First-principles data

HfNbS4 [P-3m1] was studied in HSE03, where its calculated band gap equals 0.00 eV.
Within PBEsol+D3, Li₂CdSiTe₄ [No. 121] (-2.25% uniaxial strain along [001], other dimensions held) is found to have a calculated band gap of 1.36 eV.
Within HSE06, FePS [No. 14] is found to have a calculated band gap of 1.32 eV. When it is measured, the band gap is 0.25 eV (arsenopyrite type, ceramic, thermal gap, from resistivity above 500 K, resistivity vs temperature).
Ta₂MnIn [No. 123] was studied in vdW-DF2, where its calculated band gap equals 0.00 eV.